## scandium indium oxide Sc3InO6 (space group Pc)
HSE06 hybrid DFT results
remark: doubtful: it includes the strain energy of another functional's geometry
energy of mixing ΔE_mix (reference states: In2O3 and Sc2O3, both in space group Pbcn): 7.856 meV atom⁻¹